Simulation summary

Formula  Symmetry  Functional  Remark  Intrinsic σ/τ at 300 K [×10¹⁸ per Ω m s]  Intrinsic σ/τ at 600 K [×10¹⁸ per Ω m s]  Intrinsic σ/τ at 900 K [×10¹⁸ per Ω m s]
BiSb₃Te₆  Cm  r2SCAN + SOC  The undoped crystal's own electrons and holes change the coefficient by 10 μV/K or more up to 10¹⁸ per cm³ at 300 K, up to 10¹⁹ at 600 K and up to 10²⁰ at 900 K, and the second set's often at heavier doping and lower temperature too. Those values hang on the gap, and on giving electrons and holes the same relaxation time. r2SCAN usually makes a gap too narrow. HSE06 gives these bands a gap of 0.12 eV  0.37  2.9  6.9